First-principles data

crystal, symmetry, system, functional, remark, result
Mn3N2, "I4/mmm, #139", (001) plane strained biaxially by +2%, PET-OMat-S (machine-learned potential), not the ground state, elastic strain energy 7.645 meV per atom; average of the two in-plane principal stresses (tension taken as positive) 5.344 GPa
RuP, "Immm, #71", -, r²SCAN+SOC, -, DOS within ~0.2 eV of E_F 0.378 states/eV per atom; average Fermi velocity 5.600 10⁵ m/s
Lu2OS2, "P2_1/c, #14", at 7.5 GPa, r2SCAN, -, "calculated direct gap E_g,dir 3.033 eV"
Sc6Zn7, "R-3m, #166", -, MACE-MPA-0 (machine-learned potential), -, enthalpy of formation -0.26 eV atom⁻¹
CoPdSi2, "P4mm, #99", -, HSE06, -, volume per atom 12.4 Å3/atom
GdCuSTe, "R-3m, #166", +1% uniaxial strain parallel to [0001], HSE06, -, net magnetic moment μ 1.75 μB/atom
TiIr2B4, "Immm, #71", -, r2SCAN, -, calculated band gap E_g 0.00 eV
Fe3Co3Pt2Ni2, "Pm, #6", -, PBEsol, -, enthalpy of formation -0.03 eV atom⁻¹
Ta5Al, "Cmmm, #65", -, r²SCAN-L, -, DOS within ~0.2 eV of E_F 0.992 states/eV per atom
Ca2NiCd3Ga4, "P-4m2, #115", -, HSE06, -, calculated band gap E_g 0.00 eV
Pb3BeS4, "P4/mmm, #123", -, PET-MAD-S 1.6 (machine-learned potential), -, elastic tensor component C44 4.42 GPa; Poisson's ratio (Hill) 0.312
Sc5Co, "C2/m, #12", -, vdW-DF, -, calculated band gap E_g 0.00 eV